Simulation summary

The dilute limit of Lu doping in hexagonal tantalum heminitride (No. 162) was studied in r²SCAN, where its heat of solution of Lu on Ta's site equals -0.53 eV, its heat of solution of Lu on Ta's site at saturation equals 0.90 eV and its change of volume by one atom of Lu on Ta's site equals 4.3 Å³. Within r²SCAN, the dilute limit of Lu doping in TaVB<sub>3</sub> (No. 63) is found to have a heat of solution of Lu on Ta's site of -1.32 eV, a heat of solution of Lu on Ta's site at saturation of 0.73 eV and a change of volume by one atom of Lu on Ta's site of 3.8 Å³.